Crystal & Space group & System & Method & Remark & Lowest ω_opt(Γ) (< 0 if imaginary) [cm-1] \\
\hline
double perovskite Ba2CoMoO6 & - & - & SevenNet-0 (machine-learned potential) & not the ground state & 98.19 \\
full-Heusler MoCo2Si & - & - & SevenNet-l3i5 (machine-learned potential) & - & -108.7 \\
Ge3Si5 & Amm2 & +4.5% biaxial strain in the (001) plane & Tersoff (force field) & - & 121.1 \\
MnP-type NiSi & - & +3% biaxial (001) strain at constant perpendicular cell length & GGA-PBE & - & 137.4 \\
Sb2Te3 & R-3m & at 4 GPa & PBE+D3 & - & 63.48 \\
wurtzite ZnTe & - & - & GGA-PBE & - & 40.01 \\
ordered In0.5Al0.5As0.5Sb0.5 & Pmm2 & - & PBE+D4 & - & 52.12 \\
YGa3 & Pm-3m & - & r²SCAN & - & 76.78 \\
NiAl2 & I4/mmm & - & GGA-PBEsol & - & 202.9 \\
TiAl2 & Cmmm & -1.2% uniaxial strain along [100] & PET-OMat-S (machine-learned potential) & - & 209.8 \\
YSi2TaO8 & I-4m2 & - & GGA-PBEsol & - & 114.8 \\
ordered Hg0.5Zn0.5S & P3m1 & - & GGA-PBE & - & 40.04 \\